Computed values

Compound, Space group, Case, Functional, Cleaving energy [J/m2]
GaAl2Te3, C2/m, "two-dimensional crystal, thickness 1 layer", rVV10, 0.31